Computed values

| formula | case | functional | remark | result |
|---|---|---|---|---|
| a-Hf2Si2O5N2 | one Ar atom | rev-vdW-DF2 on r2SCAN+rVV10 geometries | not checked against measurements; a learned potential made the glass; in some cells the energy may include a settling of the glass | insertion energy at the most favorable site (from the gas phase, negative when bound, median across 5 cells) 0.31 eV |
| a-Sc2O3 | one H2 molecule | r2SCAN+rVV10 | not checked against measurements; a learned potential made the glass; for the intact gas, which may also react with the glass | insertion energy at the most favorable site (from the gas phase, negative when bound, median across 5 cells) 0.41 eV; ZPE-corrected solution energy at the most stable site (relative to the free gas, negative if bound, median of 5 cells) 0.59 eV |
| a-GeSe2 | one H2 molecule | r2SCAN+rVV10 | not checked against measurements; a learned potential made the glass | insertion energy at the most favorable site (from the gas phase, negative when bound, median across 5 cells) -0.11 eV; ZPE-corrected solution energy at the most stable site (relative to the free gas, negative if bound, median of 5 cells) -0.06 eV |
| amorphous InGaZnO4 | one Kr atom | r2SCAN on r2SCAN+rVV10 geometries | not checked against measurements; a learned potential made the glass; in some cells the energy may include a settling of the glass | insertion energy at the most favorable site (from the gas phase, negative when bound, median across 5 cells) 2.10 eV |